Simulation summary

P-for-C substitution in the near-interface region of SiO$_2$ on polar-oriented 4H-SiC, 1.2 Å into the 4H-SiC from interface 1, the Si face, (0001), of 4H-SiC against SiO2, at a site bonded to 4 Si by TASK (remark: one site in one model; one charge is only metastable; includes a wider rearrangement of the stack; its depth differs with its charge; the same calculation in HSE06 missed its lab check) -> transition level above valence band of 4H-SiC (+1/-1) 3.60 eV